Simulation summary

- ClN₃Sr (P2₁/m, #11): N12 B_0 42 GPa
- CdMgS₄Zn₂ (P4̄2m, #111): r2SCAN+D4 calculated lowest direct bandgap 2.590 eV
- NZnZr₂ (R3̄m, #166): PBEsol ρ_0λ averaged over transport directions 14.40 10⁻¹⁶ Ω m², in-plane ρ_0 × λ (⊥ c) 13.09 10⁻¹⁶ Ω m², ρλ product along [001] 17.99 10⁻¹⁶ Ω m², Poisson's ratio (Hill) 0.309, longitudinal sound velocity v_l (polycrystalline) 5.573 km/s, polycrystalline transverse sound velocity 2.931 km/s
- C₂CuNa (P4/mmm, #123), uniaxial strain ε = +1% along [100]: r2SCAN (remark: doubtful) static k value 6.5
- AlGa₂N₄Sc (Cmmm, #65), (010) biaxial strain, ε_∥ = +3%, ε_⊥ = 0: evGW0@r2SCAN calculated energy gap 1.05 eV
- Ba₃LaO₄ (I4/mmm, #139): PBEsol (remark: without LO-TO splitting) highest phonon wavenumber at q = 0 (without LO–TO splitting) 326 cm⁻¹
- C₂SiZr (P3m1, #156): LDA (VWN) hole eff. mass (directional harmonic avg.) 0.356 m0
- HfSi₂ (hafnium disilicide) (P6₄22, #181), using the TaSi₂ cell parameters: PBEsol density of electronic states g(E) within roughly 0.2 eV on either side of the Fermi level 0.339 states/eV per atom
- F₆FeV (R3̄, #148), under biaxial strain of +2% in the (0001) plane: MS-PBEl magnetic moment 0.38 Bohr magnetons per atom
- HfS₅SeSn₂ (P3m1, #156): rVV10 density 5.081 g/cc, avg. NN distance r_NN 2.620 angstrom, lattice constant a 3.737 angstrom, c lattice constant 17.70 angstrom, average of the 6 shortest interatomic distances from the Hf site 2.639 angstrom
- CaIn₂O₆Ti (R3, #146): MS-PBEl cell volume per atom 12.9 A^3/atom
- ZrSi₂ (zirconium disilicide) (P2₁/m, #11): r2SCAN+SOC density of electronic states g(E) within roughly 0.4 eV on either side of the Fermi level 0.269 states/eV per atom